{"formula": "Ba2VRuO6", "sg": "P4/mmm", "case": "+3.6% shear strain between [100] and [001]", "xc": "DFT (PBE)", "remark": "doubtful", "spin polarisation near the Fermi level [%]": -3.96}
{"formula": "SiGe", "sg": "No. 166", "case": "(0001) in-plane biaxial strain of +1%, no out-of-plane cell relaxation", "xc": "Tersoff (force field)", "energy relative to the unstrained cell [meV/atom]": 2.833, "mean in-plane stress, positive in tension [GPa]": 2.088}
{"formula": "buetschliite (K2CaC2O6)", "xc": "DFT (PBEsol)", "remark": "doubtful", "hole mass (harmonic mean over directions) [m_e]": 2.166}
{"formula": "tantalum(V) oxide (Ta2O5)", "sg": "No. 65", "case": "uniaxial strain ∥ [100]: -1.5%", "xc": "DFT (r2SCAN)", "remark": "doubtful", "mean electron mass [m_e]": 0.44}
{"formula": "CSnO4", "sg": "No. 4", "xc": "DFT (PBE)", "shear modulus (Hill average) [GPa]": 35.49, "Young's modulus (Hill average) [GPa]": 89.12, "Poisson's ratio (Hill average)": 0.256, "longitudinal speed of sound in a polycrystal [km/s]": 4.894, "transverse speed of sound in a polycrystal [km/s]": 2.805}
{"formula": "Ti3B2Si", "sg": "No. 194", "case": "(0001) plane strained biaxially by -0.8%", "xc": "DFT (PBE)", "density of states within about 0.4 eV of the Fermi level [states/eV per atom]": 0.568, "energy relative to the unstrained cell [meV/atom]": 1.609, "mean in-plane stress, positive in tension [GPa]": -1.904}
{"formula": "Zr3Ti5Si8", "sg": "No. 25", "xc": "DFT (PBE)", "lattice constant a [Å]": 3.716, "lattice constant b [Å]": 7.567, "lattice constant c [Å]": 9.188, "density [g/cm³]": 4.741, "mean distance to the nearest neighbour [Å]": 2.653, "shortest distance from Si to its first shell of neighbours [Å]": 2.600}
{"formula": "Pt4Pd3NiSi8", "sg": "No. 6", "case": "(001) plane strained biaxially by +1%", "xc": "DFT (PBEsol)", "volume [Å³/atom]": 14.6}
{"formula": "InSc2AlO6", "sg": "No. 146", "case": "(0001) plane strained biaxially by +1%", "xc": "DFT (PBEsol)", "mean electron mass [m_e]": 0.45}
{"formula": "Fe3Co2Cu7", "sg": "No. 115", "case": "under 4 GPa pressure", "xc": "DFT (PBEsol)", "net moment [μB/atom]": 0.94}
{"formula": "VOs2Al", "sg": "No. 225", "xc": "MACE-MPA-0 (machine-learned potential)", "remark": "without LO-TO splitting", "top optical phonon [cm-1]": 309}
{"formula": "Cd4S3Te", "sg": "No. 156", "xc": "DFT (PBEsol)", "remark": "without LO-TO splitting", "top optical phonon [cm-1]": 290}